Calculated properties

Calculations on NaGaO2 (Pna21) with r2SCAN+rVV10 yield a modulus of elasticity in shear of 33 GPa and a Young modulus of 88 GPa.

With r2SCAN, we obtain for Li₄SiZn (P3̄m1) a modulus of elasticity in shear of 34 GPa and a Young modulus of 79 GPa.

Calculations on Be₁₅O₁₆Ru (Cm) with r2SCAN yield a modulus of elasticity in shear of 137 GPa and a Young modulus of 338 GPa.

Calculations on B₂LaRh₃ (P6/mmm) with PBEsol yield a modulus of elasticity in shear of 97 GPa and a Young modulus of 253 GPa.

With r2SCAN+rVV10, we obtain for Bi₂CaTe₄ (R3̄m) a modulus of elasticity in shear of 19 GPa and a Young modulus of 47 GPa.

Calculations on Co₂Ge (Pnma) with r2SCAN yield a modulus of elasticity in shear of 86 GPa and a Young modulus of 225 GPa.

With r2SCAN, we obtain for AsSc₃Te₂ (C2/m) a modulus of elasticity in shear of 45 GPa and a Young modulus of 111 GPa.

Calculations on GaZnZr₆ (Pm3̄) with r2SCAN yield a modulus of elasticity in shear of 60 GPa and a Young modulus of 151 GPa.

Calculations on MAX-phase Hf₂NSn with PBEsol yield a modulus of elasticity in shear of 86 GPa and a Young modulus of 219 GPa.

Calculations on CuPdAsSe2 (Cmc21) with r2SCAN yield a modulus of elasticity in shear of 30 GPa and a Young modulus of 81 GPa.

Calculations on NiO₃Sr (P6₃22) with r2SCAN+U yield a modulus of elasticity in shear of 50 GPa and a Young modulus of 129 GPa.

Calculations on Fe₂Zn₅ (P4/mbm) with r2SCAN yield a modulus of elasticity in shear of 54 GPa and a Young modulus of 138 GPa.